First-principles data

Li₂SiF₆ [P312] was studied in r2SCAN0, where its magnetic moment equals 0.00 Bohr magnetons per atom.
Within r2SCAN, Li₃Mn₂Fe₃O₈ [P1] is found to have a magnetic moment of 0.31 Bohr magnetons per atom.
RbTlSe2 [R-3m] was studied in r2SCAN+rVV10, where its magnetic moment equals 0.00 Bohr magnetons per atom.
stannite-type Cu₂HgSnSe₄ was studied in HSE06, where its magnetic moment equals 0.00 Bohr magnetons per atom.
K₂RuO₄ [P6̄2m] was studied in r2SCAN, where its magnetic moment equals 0.00 Bohr magnetons per atom.
Within r2SCAN+U, Sr2Ni2O5 [Pbam] is found to have a magnetic moment of 0.22 Bohr magnetons per atom.
Within r2SCAN, CsNaSnTe₅ [I4/mcm] is found to have a magnetic moment of 0.00 Bohr magnetons per atom.
Within HSE06, AlOCl [Pmmn] is found to have a magnetic moment of 0.00 Bohr magnetons per atom.
Mn₄As₂Te [R3̄m] was studied in HSE06, where its magnetic moment equals 0.00 Bohr magnetons per atom.
Within r2SCAN, Li6NbPS8 [Pm] is found to have a magnetic moment of 0.00 Bohr magnetons per atom.
Mn₂CoAs₂ [Ibam] was studied in r2SCAN, where its magnetic moment equals 1.41 Bohr magnetons per atom.
Within r2SCAN+rVV10, Li₃AgGe [R3m] is found to have a magnetic moment of 0.00 Bohr magnetons per atom.
YInZrO₅ [Cc] was studied in r2SCAN, where its magnetic moment equals 0.00 Bohr magnetons per atom.
Within PBE, SrLaCuO₄ [I4mm] is found to have a magnetic moment of 0.00 Bohr magnetons per atom.
Within r2SCAN+rVV10, K₃YF₆ [Fm3̄m] is found to have a magnetic moment of 0.00 Bohr magnetons per atom.
In experiments on FeVO3 (phase not stated), the saturation moment per atom is 0.03 μB (4.2 K, at 11 kG, weak net moment, vibrating coil magnetometer). Within r2SCAN+rVV10, FeVO₃ [P6₃/mmc] is found to have a magnetic moment of 0.00 Bohr magnetons per atom.
Within r2SCANh, Sr₂(SeO₃)(SeO₄) [P1̄] is found to have a magnetic moment of 0.00 Bohr magnetons per atom.
Within r2SCAN, Cs2ThI3Cl3 [P3] is found to have a magnetic moment of 0.00 Bohr magnetons per atom.
Within rev-vdW-DF2, CaBi₂Te₂S₂ [R3̄m] is found to have a magnetic moment of 0.00 Bohr magnetons per atom.
Within PBE, Na₂ZrSe₃ [C2/m] is found to have a magnetic moment of 0.00 Bohr magnetons per atom.
Within r2SCAN+rVV10, Rb2HgPdCl6 [I4/mmm] is found to have a magnetic moment of 0.00 Bohr magnetons per atom.
Within r2SCAN, VMn₂P [Fm3̄m] is found to have a magnetic moment of 0.00 Bohr magnetons per atom.
CdMnO₂ [C2/m] was studied in r2SCAN+U, where its magnetic moment equals 0.00 Bohr magnetons per atom.
NaInI₄ [F222] was studied in PBE, where its magnetic moment equals 0.00 Bohr magnetons per atom.